- LaF3(0001) facet, ligand transfer F* + SiFCl3 → Cl* + SiF2Cl2, which hands Cl to a top La atom (originally bonded to 9 F), 1.33 nm² cell: rev-vdW-DF2//r2SCAN+rVV10 (remark: not checked against measurements) energy of the most strongly bound state found relative to the separated reactants -1.07 eV
- ScF3(100) at its fivefold site, ligand transfer F* + HI → I* + HF, which hands I to a top Sc atom (originally bonded to 5 F), 1.62 nm² cell: HSE06-D3(BJ)//r2SCAN+rVV10 (remark: not checked against measurements) energy of the most strongly bound state found relative to the separated reactants -1.37 eV, ΔE (most strongly bound state found → separated products) 1.27 eV
- HfF4(100) facet, ligand transfer F* + Al(CH3)3 → CH3* + AlF(CH3)2, which hands CH3 to a top Hf atom (originally bonded to 6 F; already with 1 CH3 in place of as many F), 1.52 nm² cell: HSE06-D3(BJ)//r2SCAN+rVV10 (remark: not checked against measurements) energy of the most strongly bound state found relative to the separated reactants -1.38 eV
- fluorine-terminated m-ZrO2(-111) with a F surface density of 18.0 nm⁻², ligand transfer F* + HBr → Br* + HF, which hands Br to a top Zr atom (originally bonded to 5 F and 3 O), 1.33 nm² cell: r2SCAN+rVV10 (remark: not checked against measurements; the starting site has a lower form; the surface is metastable, as it has a lower form) energy of the most strongly bound state found relative to the separated reactants -0.46 eV
- GaF3(01-12) with an extra GaF3 formula unit, ligand transfer F* + AlCl(CH3)2 → CH3* + AlFCl(CH3), which hands CH3 to the added Ga atom (originally bonded to 6 F), 2.01 nm² cell: rev-vdW-DF2//r2SCAN+rVV10 (remark: not checked against measurements) energy of the most strongly bound state found relative to the separated reactants -3.62 eV, ΔE (most strongly bound state found → separated products) 2.05 eV